With PBEsol Born charges, we obtain for the cell's unreacted Si-H bonds (14, held in place) around the step Cl* + H* → HCl(g) (with one atom from each of two neighbouring top atoms that aren't dimerised (GeH-Cl and GeH-H); each site atom also has an outer H) on Si(001)-(2×1) slab with the remaining surface sites passivated by hydrogen (2.4 nm² cell) (remark: not checked against measurements; rough, from few k-points) a summed infrared intensity of their stretches (before the step, field normal to the surface) of 160 km/mol.